DFT results

When an O atom (bonded to 4 Ga at 1.84 to 2.30 Å) in amorphous gallium zinc oxide with an atomic Ga:Zn ratio of 5:1 (pristine, quenched model 2) is calculated with DFT-r2SCAN (remark: such values missed their lab check; a learned potential made the glass), the oxygen-17 quadrupolar coupling C_Q is 2.72 MHz and the EFG asymmetry parameter η is 0.32.
When the reaction Ru(acac)2(CO)2* + H* → Ru(acac)(CO)2* + Hacac* on Ru(10-15) (Hacac: acetylacetone (enol), acac: acetylacetonate) is calculated with harmonic transition-state theory on rev-vdW-DF2 (remark: this method missed its lab check on barriers; a lower path, on which other bonds change too, may exist; only an estimate, as no saddle converged), the base-10 logarithm of the per-site forward rate constant in s⁻¹ at 200 °C and unit coverages is 9.7, the base-10 logarithm of the per-site forward rate constant in s⁻¹ at 300 °C and unit coverages is 10.6, the base-10 logarithm of the per-site forward rate constant in s⁻¹ at 400 °C and unit coverages is 11.1 and the log10(k_rev/s⁻¹) at 300 °C, per site at unit coverages is -9.4.